Computed values

Task: estimate the r²SCAN result for Sr2MgRhO6 (I4/m, no. 87) (remark: without LO-TO splitting).
Answer: highest optical phonon frequency at Γ 744 cm⁻¹